Calculated properties

r²SCAN+rVV10 run on Cr₂OSI₂ (Pmm2, orthorhombic) finished: a = 3.557 Å, unit cell dimension b = 4.418 Å, lattice parameter c = 8.858 Å, theoretical density = 4.842 g/cm3, mean nearest-neighbour distance = 2.366 Å
PBE run on MgSn₅O₆ (Cm, monoclinic), uniaxial strain ε = +0.8% along [010] finished: a = 11.40 Å, unit cell dimension b = 5.525 Å, lattice parameter c = 7.402 Å, theoretical density = 5.232 g/cm3, mean nearest-neighbour distance = 2.144 Å, d_min(Sn–first shell) = 2.234 Å
PBEsol run on TiRuO₃ (R3c, rhombohedral), at 5 GPa finished: a = 4.738 Å, lattice parameter c = 15.13 Å, theoretical density = 6.670 g/cm3, mean nearest-neighbour distance = 1.956 Å
PBE run on W5GeSi9 (Fmm2), -2.4% uniaxial strain along [010] finished: a = 4.597 Å, unit cell dimension b = 22.37 Å, lattice parameter c = 7.942 Å, theoretical density = 10.12 g/cm3, mean nearest-neighbour distance = 2.583 Å, d_min(W–first shell) = 2.568 Å
rVV10 run on TaSn2S6 (P-3m1) finished: a = 3.630 Å, lattice parameter c = 17.64 Å, theoretical density = 5.038 g/cm3, mean nearest-neighbour distance = 2.576 Å
PBE+U run on Eu₃Pd₄Ag₂Sb₅ (Pmmn, orthorhombic) finished: a = 4.556 Å, unit cell dimension b = 13.78 Å, lattice parameter c = 10.72 Å
r2SCAN run on HgIn₂Te₄ (C2, monoclinic) finished: a = 8.990 Å, unit cell dimension b = 12.56 Å, lattice parameter c = 6.358 Å, theoretical density = 6.151 g/cm3, mean nearest-neighbour distance = 2.824 Å [experiment: HgIn2Te4 (defect chalcopyrite (uncertain), I-4): density = 6.3 g/cm³]
r²SCAN+rVV10 run on TlBiMo₂O₆ (Pmm2, orthorhombic), -3% biaxial strain parallel to (100) finished: a = 4.248 Å, unit cell dimension b = 7.809 Å, lattice parameter c = 3.791 Å, theoretical density = 9.259 g/cm3, mean nearest-neighbour distance = 2.077 Å, d_min(O–first shell) = 1.881 Å
rev-vdW-DF2 run on Ge₂SiC (P6̄m2, hexagonal), at 2 GPa finished: a = 3.718 Å, lattice parameter c = 6.007 Å, theoretical density = 4.281 g/cm3, mean nearest-neighbour distance = 2.146 Å, d_min(Ge–first shell) = 2.146 Å, longest Ge–neighbour distance in the first coordination sphere = 2.146 Å
PBE run on ordered Cd₀.₂Zn₀.₈Te (I4̄m2, tetragonal), +0.5% biaxial strain parallel to (001) finished: a = 4.453 Å, lattice parameter c = 31.21 Å, theoretical density = 5.431 g/cm3, mean nearest-neighbour distance = 2.704 Å, d_min(Te–first shell) = 2.685 Å, longest Te–neighbour distance in the first coordination sphere = 2.840 Å
PBEsol run on Ga₄Al₄N₇P (Cm, monoclinic), +2.4% biaxial strain parallel to (010) finished: a = 22.28 Å, unit cell dimension b = 3.182 Å, lattice parameter c = 5.737 Å, theoretical density = 4.355 g/cm3, mean nearest-neighbour distance = 1.950 Å, d_min(Ga–first shell) = 1.963 Å
r2SCAN run on In3NP2 (Pm) finished: a = 6.854 Å, unit cell dimension b = 3.959 Å, lattice parameter c = 9.676 Å, theoretical density = 5.318 g/cm3, mean nearest-neighbour distance = 2.328 Å, lattice angle β of the conventional cell = 90.79 degrees